TiZrPb$_{2}$O$_{6}$ [R3m, No. 160], Fe at an interstitial site (Fe$_{i}$) by HSE06 (remark: a lower state may be missing; a further charge may be stable; this method missed its lab check) => lowest stable charge 0.00 e
amorphous In-Ga oxide (In:Ga = 2:1), Ga atom (with a share of the trapped electrons; neighbours O at 1.91, 2.01, 2.09 and 2.29 Å; nearest metal Ga at 2.92 Å; 1.55 Å from the defect) at an O vacancy (charge 0; the missing O was bonded to 2 In and 2 Ga; nearest metals Ga at 1.6 Å, In at 2.1 Å, Ga at 2.2 Å, In at 2.4 Å and Ga at 3.4 Å) by r2SCAN (remark: a learned potential made the glass; the structure isn't a minimum in HSE06) => gain of s electrons in the atom's sphere (relative to the same atom without the defect) 0.11
O_i near the Al$_{2}$O$_{3}$/GaN(0001) interface, depth 3.8 Å in a-Al$_{2}$O$_{3}$ from interface 1 (Ga-face GaN (0001) against Al$_{2}$O$_{3}$), coordinated by 2 Al and 1 O at q = 0, by 3 Al at q = -2 by HISS (remark: one site in one model; the same calculation in HSE06 missed its lab check) => transition level above valence band of GaN (0/-2) 1.29 eV
Ni$_{2}$Si [Pnma, No. 62], solute Y atoms, Δμ$_{i}$ ≤ 0 and vacancy E$_{f}$ ≥ 0 as the only bounds on the rich limits, no limits from other compounds by r2SCAN (remark: this method missed its lab check; this route is in doubt) => equilibrium activation energy of diffusion by Ni vacancies, from its most stable site (Ni-rich) 3.80 eV, equilibrium activation energy of diffusion by Ni vacancies, from its most stable site (Si-rich) 1.44 eV
[Ce(H$_{2}$P$_{2}$O$_{7}$)(H$_{2}$O)$_{7}$]+ in water, capped square antiprismatic, doublet, ligand bound by 2 phosphoryl O, protonated at phosphoryl O ×2; ligand, in any protonation state: pyrophosphate by B3LYP-D4/C-PCM with no outer waters => highest harmonic wavenumber 3842 cm-1
diamond-cubic Ge [Fd-3m], B on Ge's site next to N on Ge's site, at the measured lattice, charge 0, C3v symmetry, local vibrational mode: the 3rd highest of 3 by r2SCAN => harmonic wavenumber 352 cm-1, harmonic wavenumber (64-site cell, one k-point) 350 cm-1, harmonic wavenumber (¹⁰B in place of ¹¹B at the defect's B) 367 cm-1
clean GaP(001)-(2×4) in the mixed-dimer model, neutral Al atom on Ga's site, A = 2.36 nm² per surface cell by r2SCAN+rVV10 => Bader charge of the Al atom (in the top atomic layer) 1.66 e, Bader charge of the Al atom (in the second atomic layer (a fourfold site next to one cation)) 2.04 e, Bader charge of the Al atom (in the second atomic layer (a fourfold site next to two cations)) 1.72 e, Bader charge of the Al atom (in the second atomic layer (a threefold site next to one cation)) 1.68 e, Bader charge of the Al atom (in the fourth atomic layer) 2.18 e, Bader charge of the Al atom (in the sixth atomic layer) 2.21 e
Al replacing Ga near the interface of an amorphous Al$_{2}$O$_{3}$ layer on amorphous InGaZnO$_{4}$, a-InGaZnO$_{4}$ side, 2.2 Å from interface 1, site with 5 O nearest neighbors by TASK (remark: one site in one model; includes a wider rearrangement of the stack; involves a charge at which the stack's own anions bond to each other; the same calculation in HSE06 missed its lab check) => transition level above valence band of amorphous InGaZnO4 (+2/0) 0.34 eV
Al(CH$_{3}$)$_{2}$Cl* → Al(CH$_{3}$)$_{2}$* + Cl* step on Al-terminated D0₂₃-ZrAl$_{3}$(110) by RPBE//rev-vdW-DF2 (remark: this method puts whole depositions too far uphill) => reaction energy (each species adsorbed separately) -0.06 eV
a-Si$_{2}$N$_{2}$O (1.7 NH$_{2}$ nm⁻², 3.4 OH nm⁻², 3.4 NH nm⁻²), etch step (*N)(*O)2Si(NH2) + HCl(g) → (*N)(*O)2SiCl + NH3(g) (HCl replacing NH2), reacting Si: initial d(Si-O) = 1.63, 1.64 Å, d(Si-N) = 1.71, 1.72 Å, 1.71 Å bond broken, 1.18 nm² supercell by rev-vdW-DF2//r2SCAN+rVV10 (remark: not checked against measurements; a proton is already shared or passed in the adsorbed state; one patch of a glass that a learned potential made; one site of one small amorphous model; the surface is metastable, as it has a lower form) => adsorption energy before reaction (negative if bound) -0.76 eV
1T-SnSe$_{2}$ (monolayer, free-standing), defect: K adatom by rev-vdW-DF2 (remark: depends on the cell's size; not checked against measurements) => formation energy when neutral (from bcc K) -2.07 eV
Si$_{52}$N$_{56}$H$_{16}$ supercell representing Si-rich amorphous SiN:H with 13 at% H, reaction Si-Si + NH3 → Si-NH2 + H-Si of one molecule with one Si-Si bond, one bond (d = 2.37 Å) picked for its low-lying product, attacked Si with 3 N and 1 Si neighbours, leaving Si with 3 N and 1 Si neighbours at 98°, 98°, 117° to the bond by PBE0-D3(BJ) on r2SCAN+rVV10 geometries (remark: not checked against measurements; the glass is a bond-switching model; other bonds change too) => energy of the molecule beside the bond before it reacts (relative to the free gas and the empty glass) 1.00 eV
wurtzite ZnO [P6$_{3}$mc, No. 186], Cu-on-Zn substitution paired with Li at an interstitial site (Cu$_{Zn}$–Li$_{i}$), charge +1, spin 1/2, about C1 symmetry, nucleus: O with 1 Cu at 1.87 Å and 3 Zn at 1.97 to 2.00 Å, 1.87 Å from the atom with the most spin by r2SCAN on HSE06 geometries (remark: in a test radical the isotropic part was over 25% off the all-electron value) => isotropic ¹⁷O hyperfine coupling a -15.4 MHz, axial ¹⁷O hyperfine coupling b (A∥ = a + 2b) -14.2 MHz
CoSi [P2$_{1}$3, No. 198], Br hopping between interstitial positions, Br kicks out Co and takes its lattice site en route by PBEsol + harmonic transition-state theory on rescaled r2SCAN geometries and vibrations (remark: not checked against measurements; the small cell strains the interstitial, raising its energy; the small cell strains the saddle, raising its energy; one saddle of the network is mostly a move of host atoms, with an assumed prefactor; an unconverged hop may be higher; most of the impurity would be trapped at vacancies, so a measured diffusivity would be lower) => log10 of the diffusivity in m²/s (100 °C) -20.6, log10 of the diffusivity in m²/s (400 °C) -14.7, log10 of the diffusivity in m²/s (800 °C) -12.0, activation energy of diffusion (Arrhenius slope at 400 °C) 0.97 eV, log10 of the diffusion prefactor D0 in m²/s (400 °C) -7.4
second intermediate in the aqueous cleavage of the B-O bond of B(OH)2-OSi(OH)3 (a cluster model of borosilicate glass) by water, 2 further explicit waters, in pure water, associative path; at this point: adduct by B3LYP-D4/C-PCM => B-O distance (bond to the leaving group) 1.670 Å
SiH$_{2}$I$_{2}$ adsorbed at 1.8 C$_{6}$H$_{6}$ nm⁻² precoverage on the Si-terminated tetragonal MoSi$_{2}$(112) surface, in-plane cell area 1.65 nm² by rev-vdW-DF2 => net Bader charge on the adsorbate 0.01 e, work function change on adsorption -0.03 eV, highest harmonic wavenumber of the adsorbate 2180 cm-1
monoclinic ZrO2 [P21/c], La on Zr's site next to interstitial H, charge -1, spin 1/2, about C1 symmetry, nucleus: Zr with 7 O at 2.04 to 2.26 Å, 3.34 Å from the atom with the most spin by HSE06 (remark: hardly checked against measurements for such a metal; this charge is never the stable one; much of the isotropic part may be the PAW potential's error; the isotropic part is numerically unsure by about 3 MHz; the orbital term is left out, and may be large; the isotropic part lacks core polarization) => principal ⁹¹Zr hyperfine value (smallest in size) 6.97 MHz, principal ⁹¹Zr hyperfine value (middle in size) 10.7 MHz, principal ⁹¹Zr hyperfine value (largest in size) 12.8 MHz
monoclinic HfO2(001) between TaC(001) electrodes, O vacancy (2.1 Å into the monoclinic HfO2(001) from the electrode's outer plane; nearest its centre are Hf at 1.8 Å, Ta at 2.2 Å and Hf at 2.2 Å) in a stack by PBEsol on r2SCAN geometries (remark: atoms' shifts narrowly missed their lab check; one small model of the interface; the stack has a lower, rebuilt form; atoms move off their sites) => initial-state Hf 4f binding-energy shift caused by the defect (one atom 1.8 Å from the defect's centre) -0.17 eV, initial-state Ta 4f binding-energy shift caused by the defect (one atom 2.2 Å from the defect's centre) -0.12 eV, initial-state Hf 4f binding-energy shift caused by the defect (one atom 2.2 Å from the defect's centre) 0.26 eV, initial-state O 1s binding-energy shift caused by the defect (one atom 2.3 Å from the defect's centre) -0.50 eV, initial-state O 1s binding-energy shift caused by the defect (one atom 2.4 Å from the defect's centre) 0.15 eV, initial-state O 1s binding-energy shift caused by the defect (one atom 2.6 Å from the defect's centre) 0.65 eV
the reaction Al(CH3)3* → Al(CH3)2* + CH3* on Al-terminated Al3Ta(110) precovered with 8.6 CH3O per nm², 1.4 nm² cell by optB88-vdW//rev-vdW-DF2 (remark: the same calculation in rev-vdW-DF2 missed its lab check on clean surfaces' barriers; an adsorbed state may be short-lived; the layer has a lower arrangement that the search missed; the saddle has no imaginary mode on a rigid slab; the surface itself rearranges; the layer rearranges into a higher form than its reference, and a lower one may exist; getting through the layer probably has a higher barrier) => activation barrier from the adsorbed reactant 1.93 eV
one Ar atom on free-standing monolayer 1H-MoS$_{2}$ with two S vacancies, one in each face and as close as they can be by r2SCAN+rVV10 (remark: r2SCAN+rVV10 missed its lab check on the few such cases measured; bonds of the sheet break open; new bonds form within the sheet) => energy relative to the free gas (at the transition state for passing through) 6.24 eV, barrier to pass through the sheet from its physisorption well 6.39 eV
gaseous ScCl2(OMe), name: dichloro(methoxo)scandium by G0W0@ωB97X-D3(BJ)//ωB97X-D3(BJ) (remark: not checked against measurements) => binding energy of occupied level 7 (counted from the highest, with levels of like energy grouped) 16.1 eV, binding energy of occupied level 8 (counted from the highest, with levels of like energy grouped) 22.5 eV, binding energy of occupied level 9 (counted from the highest, with levels of like energy grouped) 23.9 eV, binding energy of occupied level 10 (counted from the highest, with levels of like energy grouped) 30.7 eV
α-quartz GeO2 [P3121], Al on Ge's site next to a vacancy of O, charge 0, spin 1/2, about C1 symmetry, nucleus: Al with 4 O at 1.69 to 1.97 Å, part of the defect, 4.35 Å from the atom with the most spin by HSE06 (remark: the isotropic part lacks core polarization) => isotropic ²⁷Al hyperfine coupling a -0.23 MHz, axial ²⁷Al hyperfine coupling b (A∥ = a + 2b) 0.30 MHz
alpha-GaN, Sc-on-Ga substitution paired with a vacant N site (Sc$_{Ga}$–Va$_{N}$), charge +2, spin 1/2, about Cs symmetry, nucleus: Sc with 3 N at 2.02 to 2.05 Å, part of the defect and with the most spin by HSE06 => net spin on the atom (in its Voronoi cell) 0.205 electrons, net s spin on the atom (in its PAW sphere) 0.014 electrons, net p spin on the atom (in its PAW sphere) 0.020 electrons, net d spin on the atom (in its PAW sphere) 0.058 electrons
single Pd impurity on a subsurface Ni site 5.2 Å deep in ferromagnetic Ni(100) by r2SCAN+rVV10 on rescaled rev-vdW-DF2 geometries (remark: the same calculation in rev-vdW-DF2 missed its lab check on pure metals) => substitution energy (Pd taken from solid Pd, Ni returned to ferromagnetic solid Ni) 0.27 eV
reaction Cu(dmap)* + H* → Cu* + Hdmap* on Al/Cu-terminated η2-CuAl(001) (axes b < c < a), Hdmap: 1-dimethylamino-2-propanol, dmap: 1-dimethylamino-2-propoxide by RPBE//rev-vdW-DF2 (remark: the saddle is only one stage's, and another may be higher; DFT didn't follow the whole path) => activation barrier from the separately adsorbed reactants 2.02 eV
In-Zn-O in the amorphous phase (In:Zn at. ratio 1:3), O atom (bonded to 4 Zn; 1.87 Å from the defect) at an O vacancy (charge +2; the missing O was bonded to 4 Zn; nearest metals Zn at 1.5 Å, Zn at 1.9 Å, Zn at 2.8 Å, Zn at 2.9 Å and Zn at 3.0 Å) by LAK on r2SCAN geometries (remark: such values missed their lab check; a learned potential made the glass; includes a lasting rearrangement of the glass) => quadrupole coupling C_Q of ¹⁷O -2.40 MHz
Mg3CdTe4 [P-43m], Y on Mg's site, an ordered alloy, with the pure elements as reservoirs by r2SCAN+rVV10 with HSE06 band edges (remark: not checked against measurements) => formation energy with Fermi level in mid gap -0.70 eV, most stable charge with Fermi level in mid gap 1 e
Si$_{46}$N$_{32}$C$_{26}$H$_{28}$ model of a-SiCN:H at 21 at% H, reaction Si-H + HCl → Si-Cl + H2 of one molecule with one Si-H bond, at one typical bond of length 1.5 Å, where the Si under attack is bound to H at 1.50 Å and three C at 1.78, 1.82 and 1.97 Å, and the departing H to 1 Si by r2SCAN+rVV10 (remark: the glass is a bond-switching model; other bonds change too; this glass's gap and easiest reactions may be those of defects) => zero-point correction to the transition-state energy (relative to the free gas and the empty glass) 0.03 eV
near-interface C dangling bond backed by three Si, SiO$_{2}$ on the polar faces of 4H-SiC, model 2, 0.8 Å into the 4H-SiC from interface 2, the C face, (000-1), of 4H-SiC against SiO2, total charge 0, reaction: C• + H2 → C-H + H by RPBE (remark: one path at one site in one model; no saddle lies above both ends; the same calculation in HSE06 missed its lab check) => energy of the transition state relative to the neutral dangling bond alone and H2 in the gas 1.32 eV
[Fe(C$_{10}$H$_{13}$N$_{2}$O$_{8}$)(H$_{2}$O)]⁰(aq), distorted octahedral, sextet, ligand bound by 2 amine N and 3 carboxyl O, protonated at carboxyl O; ligand, in any protonation state: ethylenediaminetetraacetate by B3LYP-D4/C-PCM with no outer waters => shortest bond length from Fe to the ligand's carboxyl O 1.956 Å, longest bond length from Fe to the ligand's carboxyl O 1.986 Å, shortest bond length from Fe to the ligand's amine N 2.205 Å, longest bond length from Fe to the ligand's amine N 2.322 Å, bond length from Fe to water 2.089 Å
Al$_{3}$Ni$_{2}$ [P$\bar{3}$m1, No. 164], bound B–vacancy pair, with the vacancy on the Al site,, lowest-energy Al site, B coordinated by 6 Ni and 6 Al by RPBE on rescaled r2SCAN geometries (remark: not checked against measurements; the lowest interstitial has a host atom off its site, which may take a high barrier to reach; in the undisturbed crystal it would dissolve less, bind to vacancies more strongly and perhaps move faster) => binding energy of interstitial B to the vacancy (positive if they attract, without zero-point energy) 2.46 eV, binding energy of interstitial B to the vacancy (positive if they attract, with zero-point energy from r2SCAN) 2.47 eV
OH-terminated amorphous SiO$_{2}$ (4.1 OH nm⁻²), band of the antisymmetric C-H stretch of CH2 bonded to C and Si (mixed with the antisymmetric C-H stretch of CH2 bonded to two C; one mode per cell) at the reacting site after the step O-H* + O-Si(nPr)Cl2* → (O)2Si(nPr)Cl* + HCl (earlier: Si(nPr)Cl3 binds at O-H and loses Cl as HCl), in-plane cell area of 1.5 nm² by r2SCAN+rVV10 (remark: one small patch, and a learned potential made the glass; the product may have lower forms) => mean length of the stretching bonds 1.098 Å, Cartesian force constant between the bond's two atoms (along the bond) 28.9 eV/Å², share of the named motion in the band 77 %